Simulation summary

Within r2SCAN, the 237Np Mössbauer resonance in Np₃BaCs₄O₁₂ (space group Im-3m, No. 229) is found to have a Np isomer shift relative to NpAl₂ of -55 mm/s.